rutile-type SiO2(110), thickness t = 6.0 Å by PBE+D3 → electron affinity χ 4.1 eV [expt.: SiO2 (phase not stated): electron affinity = 0.9 eV]
monoclinic ordered Zn0.4Cd0.6S0.6Se0.4 [Cm] by PET-OMat-S (machine-learned potential) → formation energy from the elements -0.7 eV atom⁻¹
BiSbTe3, two-dimensional crystal by r²SCAN+rVV10 → electron affinity χ 4.2 eV
trigonal Sr3ZrTiRuO9 [P3m1] by MACE-MPA-0 (machine-learned potential) → formation energy from the elements -2.9 eV atom⁻¹
orthorhombic SrPbHfTiO6 [Pmmm] by SevenNet-l3i5 (machine-learned potential) → highest Γ-point phonon frequency of the simulation cell 779.5 cm^-1
monoclinic ZnSnO3(100) [C2/m], thickness t = 12.6 Å by PBE → VBM depth below vacuum 6.2 eV
C54 TiGe2(100), thickness t = 6.2 Å by PBEsol → vacuum work function 4.1 eV
Heusler Co2FeGe [Fm-3m] by PBEsol (remark: doubtful) → electronic DOS in a window of about ±0.2 eV centered on the Fermi energy 0.893 states/eV per atom, spin polarization P close to the Fermi level -56.55 %
tetragonal Zr2Ag [I4/mmm] by PBEsol → unit-cell parameter a 3.217 Å, c-axis length 11.92 Å, density 7.812 g/cm³, mean nearest-neighbor separation 2.988 Å, shortest interatomic distance d_min 2.988 Å [expt.: a = 3.253 Å (C11b)]
orthorhombic PtCuSn2 [Pnnm] by MACE-MPA-0 (machine-learned potential) → Voigt–Reuss–Hill shear modulus 32.93 GPa, Hill Young's modulus E_H 88.85 GPa
HfGeO4 [I41/a], (001) surface, 5.2 Å film by PBEsol → VBM depth below vacuum 7.4 eV
monoclinic CoNiAl5(010) [Cm], thickness t = 7.0 Å by PBE (remark: doubtful: it includes the strain energy of another functional's geometry) → specific surface energy 1.3 J/m²